First-principles data

| Compound | Space group | System | Theory | Remark | Interatomic distance of the most elongated Zr-N neighbor pair at 23.5% strain in compression [angstrom] | Interatomic distance of the most elongated Zr-N neighbor pair at 24% strain in compression [angstrom] | Interatomic distance of the most elongated Zr-N neighbor pair at 24.7% strain in compression [angstrom] | Interatomic distance of the most elongated Zr-N neighbor pair at 25% strain in compression [angstrom] |
|---|---|---|---|---|---|---|---|---|
| ZrN | Fm-3m | in compression along [100], other stresses relaxed | r2SCAN meta-GGA | past the first instability in r2SCAN | 2.518 | 2.541 | 2.567 | 2.605 |